zinc-blende GaAs (space group F-43m), H on As's site, charge +2, H relaxed off the site, no free-carrier scattering, 1e20 defects/cm³
functional: r2SCAN + T-matrix and Boltzmann transport
remark: this method missed its lab check on dopants that give free carriers; the defect's scattering is probably a little low; rough, as an atom is too loosely held to be harmonic
lattice thermal conductivity at 300 K with a boundary scattering length of 20 nm: 4.47 W/m·K
lattice thermal conductivity at 300 K with a boundary scattering length of 100 nm: 6.96 W/m·K
lattice thermal conductivity at 300 K with a boundary scattering length of 1000 nm: 9.68 W/m·K

wurtzite GaN (space group P63mc), Si on N's site, in its lowest form at each charge
functional: r2SCAN meta-GGA
remark: not checked against measurements
minimum eigenvalue of the elastic dipole tensor P(q = -1), electron chemical potential at the VBM (positive for a defect that expands the host): 21.3 eV
intermediate principal component of the defect elastic dipole in charge state -1, Fermi energy at the valence-band maximum, positive for a defect that expands the host: 21.3 eV
elastic dipole tensor, max. principal value (q = -1, E$_F$ at VBM, > 0 for expansion): 25.6 eV

tin atom replacing selenium in a free-standing 2H-MoSe$_2$ monolayer
functional: HSE06 hybrid DFT
remark: such values missed their lab check
(0/+1) CTL above the VBM: 0.19 eV
(0/+1) CTL below the CBM: 1.78 eV
(+1/0) transition level referenced to vacuum: -5.53 eV
(-1/0) CTL above the VBM: 1.31 eV
(-1/0) CTL below the CBM: 0.66 eV
(0/-1) transition level referenced to vacuum: -4.41 eV

Si(100)-(2×1), with one F on each dimer atom, band of the Si-F stretch of F bonded to Si (8 modes per cell), 1.2 nm² cell
functional: r2SCAN+rVV10
harmonic freq. (intensity-weighted avg.): 893 cm⁻¹

the aqueous cleavage of the Ga-N bond of Ga(OH)2(H2O)-NHGa(OH)2(H2O) (a cluster model of GaN) by acid hydrolysis with H3O⁺, 3 further explicit waters, etchant at 1 mol/L, hydrolysis
functional: ωB97M-V/SMD//B3LYP-D4
remark: this method missed its lab check; includes the metal's uptake of water; the metal may hold too few waters; forms with a further bridge, which can be much lower, were left out
electronic energy of the entrance-channel complex relative to the separated-reactant asymptote: -111.9 kJ mol⁻¹
E$_{el}$(TS) − ΣE_el(isolated reactants) for Ga–N cleavage: -37.1 kJ mol⁻¹
electronic energy of the post-reactive complex measured from the reactants at infinite separation: -116.6 kJ mol⁻¹

gold (Au) (space group Fm$\bar{3}$m), free-standing (100) slab, 0.41 nm thick,, 2-monolayer film, J ∥ [011], 300 K
functional: RPBE on rescaled r2SCAN geometries
remark: not checked against measurements
ballistic conductance divided by width (G$_b$/W): 5.18 G₀/nm
ballistic conductance per unit cross-sectional area: 0.956 ×10¹⁵ S/m²
ballistic conductance per area normalized to the bulk value: 1.10
σ/σ$_{bulk}$ (same constant τ): 1.12

AlH(N(CH$_3$)$_2$)2 surface species on (110)-oriented, Al/Co-terminated CoAl
functional: RPBE//rev-vdW-DF2
remark: the same calculation in rev-vdW-DF2 missed its lab check on binding energies; some starts fell apart, so it may be short-lived
ΔG$_{ads}$ (harmonic approximation, 200 °C, 10 Pa): -0.30 eV
ΔG$_{ads}$ (harmonic approximation, 300 °C, 10 Pa): 0.01 eV
ΔG$_{ads}$ (harmonic approximation, 400 °C, 10 Pa): 0.31 eV

reaction (MeCp)* → cyclo[C(CH2)CHCHCHCH]* + H* on Ir(111)
functional: harmonic transition-state theory on optB88-vdW//rev-vdW-DF2
remark: the same calculation in rev-vdW-DF2 missed its lab check on barriers
log10 of the rate constant of the forward reaction in s⁻¹ at 200 °C: 8.0
log10 of the rate constant of the forward reaction in s⁻¹ at 300 °C: 9.0
log10 of the rate constant of the forward reaction in s⁻¹ at 400 °C: 9.6
log10(k$_{rev}$/s⁻¹) at 300 °C, per site at unit coverages: 4.2

amorphous MoO$_3$ with 4.1 OH/nm² (model of the native oxide on Mo), HfCl4 adsorbed on a full inhibitor layer of acetic acid (bound by AcOH + OH* → C2H3O2* + H2O; 4.1 per nm²), cell footprint 1.46 nm²
functional: optB88-vdW//r2SCAN+rVV10
remark: not checked against measurements; a structure isn't fully relaxed; includes a rearrangement of the surface; one patch of a glass that a learned potential made; the reference layer relaxed to a lower form
energy of molecular adsorption, with negative values meaning bound: -1.25 eV

copper(II) bromide (CuBr$_2$) (space group C2/m)
functional: rev-vdW-DF2
remark: not checked against measurements; has imaginary modes; open d shells are described poorly without a U
formation energy from the elements (from solid Cu and Br₂ gas): -0.51 eV/atom

aqueous-phase [Ce(C$_2$O$_4$)(H$_2$O)$_6$]2+, square antiprismatic, singlet, ligand bound by 2 carboxyl O; ligand, in any protonation state: oxalate
functional: B3LYP-D4/C-PCM with no outer waters
minimum Ce–O_carboxyl bond distance: 2.251 Å
d$_{max}$(Ce–O_carboxyl): 2.256 Å
distance from Ce to the nearest coordinated water oxygen: 2.447 Å
maximum Ce–O distance to coordinated water: 2.480 Å

zirconium diboride (ZrB$_2$) (space group P6/mmm), AlB$_2$-type, (10$\bar{1}$1)[$\bar{1}$2$\bar{1}$0] shear, other stress components relaxed
functional: r2SCAN meta-GGA
volumetric strain at a shear strain of 1.4%: 0.0 %
volumetric strain at a shear strain of 3.5%: 0.1 %
volumetric strain at a shear strain of 7%: 0.4 %
volumetric strain at a shear strain of 10.5%: 1.0 %
volumetric strain at a shear strain of 14%: 1.8 %
volumetric strain at a shear strain of 17.5%: 2.8 %